Calculated properties

Within r²SCAN+SOC, Pb4SnSeTe4 (110) (I4mm, tetragonal) (slab thickness = 6.4 Å) (remark: doubtful: it includes the strain energy of another functional's geometry) is found to have a surface energy of 0.12 J m-2. Within rSCAN, pyrite-type SiN2 is found to have a V/N of 7.3 Å^3/atom. The (010) surface of Ca2AlNbO6 (P21/c) (5.4 Å film) was studied in r²SCAN+D3(BJ), where its surface energy equals 1.53 J m-2. Within PBEsol, Sb on the Se site in Pb3S2Se (C2/c, monoclinic) (1 in every 6 substituted) (remark: doubtful) is found to have a ΔE_sub of 1.67 eV. Within LDA, Sc5ZrRh4 (110) (P4/mmm, tetragonal) (slab thickness = 6.8 Å) (remark: doubtful) is found to have a density of states within about 0.2 eV of the Fermi energy of 0.822 states/eV per atom. MnAu2Zn (Fm-3m, cubic) was studied in HSE06, where its density of states within about 0.2 eV of the Fermi energy equals 0.266 states/eV per atom, its spin polarization near the Fermi level equals -16.83 % and its largest single-site spin moment (m_max) equals 4.473 μB. Sr on the In site in InAs (indium(III) arsenide) (1 in every 16 substituted) was studied in PBEsol, where its ΔE_sub equals 0.13 eV. Neutral antisite Al on the Ga sublattice (site 4 of 4) in InGa4Al3N8 (Cm, monoclinic) (relative to the pure elements, supercell of 32 atoms) was studied in SevenNet-l3i5 (machine-learned potential), where its formation enthalpy equals -1.88 eV.